Calculated properties

layered hexagonal (held flat) AlN, clamped to the wurtzite phase's (0001) plane at +2% biaxial strain | PBEsol (remark: not checked against measurements) | energy referenced to the wurtzite film 250.1 meV per formula unit